DFT results

We ran HSE06 ΔSCF on r2SCAN+rVV10 geometries on a surface F atom (bonded to 2 Al; 0.1 Å above the adsorbate-free surface's top heavy atom) beside intact adsorbed BCl3 on amorphous Al2O3 with 7.2 F per nm² (coverage 0.90 per nm²) (remark: its lab check passed, but had no case like this; one small patch, and a learned potential made the glass; the surface is metastable, as it has a lower form; partly dissociated, with a bond stretched by over 18%; at best metastable, as a reacted form is lower; a bond of the surface opens) and found that its EB(F 1s) (adsorbate-free surface E_vac = 0, calibrated to one experimental line) is 692.58 eV.
We ran RPBE ΔSCF on r2SCAN+rVV10 geometries on an F atom (bonded to C; one of 3 alike) of intact adsorbed CF3COOH on bare Ir(111) (coverage 0.98 per nm²) (remark: its lab check passed, but had no case like this) and found that its binding energy Eb of the fluorine 1s level with respect to the Fermi energy after calibration to one experimental line is 686.88 eV.
When an F atom (in C2F3O2; bonded to C; one of 3 alike) of reacted CF3COOH (split into C2F3O2 (on Ti) and H (on N)) on clean TiN(100) (coverage 0.86 per nm²) is calculated with r2SCAN ΔSCF on r2SCAN+rVV10 geometries (remark: its lab check passed, but had no case like this; other products may be lower; the hole is probably overscreened in this small cell; a charge-transfer final state, so the main line may lie higher), the binding energy Eb of the fluorine 1s level with respect to the Fermi energy after calibration to one experimental line is 689.16 eV.
We ran r2SCAN ΔSCF on r2SCAN+rVV10 geometries on an F atom (bonded to Hf of the surface; accepting an H bond from O; one of 2 alike) of reacted F2 (split into 2 × F (on Hf)) on HfO₂(-111) (monoclinic, hydroxylated, 2.3 terminal OH nm⁻² + 2.3 bridging OH nm⁻²) (coverage 0.76 per nm²) (remark: its lab check passed, but had no case like this; other products may be lower) and found that its EB(F 1s) (adsorbate-free surface E_vac = 0, calibrated to one experimental line) is 689.19 eV.
When an F atom (bonded to Al of the surface; F-surface Al 1.68 Å) of reacted SF6 (split into F3S (on N) and 3 × F (on Al)) on clean AlN(10-10) (coverage 1.08 per nm²) is calculated with PBEsol ΔSCF on r2SCAN+rVV10 geometries (remark: its lab check passed, but had no case like this; other products may be lower), the EB(F 1s) (adsorbate-free surface E_vac = 0, calibrated to one experimental line) is 688.76 eV.
When an F atom (bonded to C; one of 3 alike) of intact adsorbed CF3COOH on clean NiAl(110) (coverage 1.08 per nm²) is calculated with PBEsol ΔSCF on r2SCAN+rVV10 geometries (remark: its lab check passed, but had no case like this), the binding energy Eb of the fluorine 1s level with respect to the Fermi energy after calibration to one experimental line is 687.47 eV.
We ran PBEsol ΔSCF on r2SCAN+rVV10 geometries on an F atom (in C5HF6O2; bonded to C; one of 6 alike) of reacted hexafluoroacetylacetone (enol) (split into C5HF6O2 (on Ti) and H (on O)) on bare anatase TiO2(101) (coverage 0.86 per nm²) (remark: its lab check passed, but had no case like this; other products may be lower) and found that its EB(F 1s) (adsorbate-free surface E_vac = 0, calibrated to one experimental line) is 693.35 eV.
When an F atom (bonded to 2 Al and Ru of the surface) of reacted WF6 (split into F4W (on Al and Ru) and 2 × F (on Al and Ru)) on clean RuAl(110) (coverage 1.00 per nm²) is calculated with PBEsol ΔSCF on r2SCAN+rVV10 geometries (remark: its lab check passed, but had no case like this; other products may be lower), the binding energy Eb of the fluorine 1s level with respect to the Fermi energy after calibration to one experimental line is 684.72 eV.
We ran RPBE ΔSCF on r2SCAN+rVV10 geometries on an F atom (in F5W; bonded to W; one of 3 alike) of reacted WF6 (split into F5W (on Co and Si) and F (on Si)) on pristine CoSi₂(111) terminated by a complete Si–Co–Si triple layer (coverage 0.91 per nm²) (remark: its lab check passed, but had no case like this; other products may be lower) and found that its binding energy Eb of the fluorine 1s level with respect to the Fermi energy after calibration to one experimental line is 684.91 eV.
When an F atom (in CHF2; bonded to C; one of 2 alike) of reacted CF2 (turned into CHF2 (with H from the slab, on O)) on Si(100)-(2×1) with one OH and one H coadsorbed on each dimer in a non-alternating arrangement along the row (coverage 0.85 per nm²) is calculated with HSE06 ΔSCF on r2SCAN+rVV10 geometries (remark: other products may be lower), the EB(F 1s) (adsorbate-free surface E_vac = 0, calibrated to one experimental line) is 691.39 eV.
We ran PBEsol ΔSCF on r2SCAN+rVV10 geometries on an F atom (bonded to Mo, and to Ru of the surface; one of 3 alike) of intact adsorbed MoF6 on Ru(0001), with a quarter layer of O in hcp hollows (2×2) (coverage 0.99 per nm²) (remark: its lab check passed, but had no case like this; partly dissociated, with a bond stretched by over 18%) and found that its binding energy Eb of the fluorine 1s level with respect to the Fermi energy after calibration to one experimental line is 683.55 eV.
We ran r2SCAN ΔSCF on r2SCAN+rVV10 geometries on an F atom (bonded to 3 Mo of the surface) of reacted HF (split into F (on Mo) and H (on Mo)) on O-covered Mo(110) (0.50 ML, threefold sites, 2×1) (coverage 0.89 per nm²) (remark: its lab check passed, but had no case like this; other products may be lower) and found that its binding energy Eb of the fluorine 1s level with respect to the Fermi energy after calibration to one experimental line is 684.73 eV.
We ran r2SCAN ΔSCF on r2SCAN+rVV10 geometries on an F atom (bonded to C, and to Ti of the surface; F-C 1.57 Å, F-surface Ti 2.10 Å; one of 2 alike) of intact adsorbed hexafluorobutadiene on bare C54-TiSi2(001) (coverage 0.64 per nm²) (remark: its lab check passed, but had no case like this; the thin slab distorts; the surface is metastable, as it has a lower form; at best metastable, as a reacted form is lower) and found that its binding energy Eb of the fluorine 1s level with respect to the Fermi energy after calibration to one experimental line is 685.64 eV.
We ran PBEsol ΔSCF on r2SCAN+rVV10 geometries on an F atom (bonded to Cl) of gaseous chlorine monofluoride (ClF) (isolated molecule) and found that its F 1s core-electron binding energy (CEBE) relative to vacuum after calibration to a single measured line is 694.51 eV and its F 1s binding energy shift relative to F bonded to H in gas-phase HF is 0.20 eV.
We ran RPBE ΔSCF on r2SCAN+rVV10 geometries on an F atom (bonded to C; one of 3 alike) of intact adsorbed CF3COOH on bare Cu(111) (coverage 1.14 per nm²) (remark: its lab check passed, but had no case like this; the hole is probably overscreened in this small cell; a charge-transfer final state, so the main line may lie higher) and found that its binding energy Eb of the fluorine 1s level with respect to the Fermi energy after calibration to one experimental line is 688.27 eV.
When an F atom (in F5Mo; bonded to Mo, and to W of the surface; one of 4 alike) of the adsorbed product of the step MoF6 → MoF5* + F* on clean (110) surface of tungsten (coverage 0.88 per nm²) is calculated with RPBE ΔSCF on r2SCAN+rVV10 geometries (remark: its lab check passed, but had no case like this; the product may have lower forms), the binding energy Eb of the fluorine 1s level with respect to the Fermi energy after calibration to one experimental line is 684.03 eV.